DFT results

Ba2PdH4 (Pnma, orthorhombic) was studied in r2SCANh, where its mean atomic volume equals 17 Å³ per atom.
Within DFT (r2SCAN), Cu2MnFeS4 (I-4, tetragonal) is found to have a calculated density of 4.12 g/cm^3, an energy relative to the most stable decomposition products of 24 meV/atom, an atomisation energy per atom of 4.04 eV atom⁻¹ and an electronic DOS g(EF) of 0.50 per eV per atom.
In experiments on Rb2NiF4 (I4/mmm), the Néel temperature is 94.5 K (birefringence). Within r2SCAN+U fit to orders, Monte Carlo, layered perovskite Rb2NiF4 is found to have a Néel temperature from energy mapping of 70 K.
RbSbO3 (Cmmm, orthorhombic) was studied in r2SCAN+rVV10, where its enthalpy of formation equals -1.7 eV atom⁻¹.
Within DFT (r2SCAN), BiPt3Se5 (P31c) is found to have an enthalpy of formation of -0.4 eV atom⁻¹.
MnV2O6 (I4/mmm, tetragonal) was studied in DFT (r2SCAN), where its calculated density equals 1.67 g/cm^3, its energy relative to the most stable decomposition products equals 63 meV/atom and its atomisation energy per atom equals 5.69 eV atom⁻¹.
Rb2GeF6 (P-3m1, trigonal) was studied in hybrid DFT (HSE06), where its calculated band gap Eg equals 8.6 eV.
Within DFT (PBE), CsTaTe3 (Pna2_1, orthorhombic) is found to have a calculated density of 6.07 g/cm^3, an energy relative to the most stable decomposition products of -51 meV/atom, an atomisation energy per atom of 3.84 eV atom⁻¹ and an electronic DOS g(EF) of 0.268 per eV per atom.
LaMgAs (P63/mmc) was studied in DFT (PBE), where its magnetic moment per atom equals 0.0 μB/atom.
MnPt2Be (P4/mmm, tetragonal) was studied in DFT (r2SCAN), where its calculated density equals 14.51 g/cm^3, its energy relative to the most stable decomposition products equals -2 meV/atom, its atomisation energy per atom equals 5.38 eV atom⁻¹ and its electronic DOS g(EF) equals 0.16 per eV per atom.
In experiments on Pd2Sb (naldrettite, Cmc21), the density is 10.694 g/cm³ (calculated from X-ray cell). Within DFT (r2SCAN), Pd2Sb (Pnma, orthorhombic) is found to have a calculated density of 10.69 g/cm^3, an energy relative to the most stable decomposition products of 57 meV/atom, an atomisation energy per atom of 3.97 eV atom⁻¹ and an electronic DOS g(EF) of 0.39 per eV per atom.
Within r2SCAN+U, MnTiI5 (Ama2, orthorhombic) is found to have a calculated Eg (direct) of 1.29 eV.